According to HSE06, monoclinic Cs1 I3 Re6 Se8 [P21/c] has a theoretical band gap of 1.74 eV.
According to r2SCAN, a neutral N vacancy in Hf3SbN [Cmcm] has a change of the net moment by a vacancy of 0.00 μB.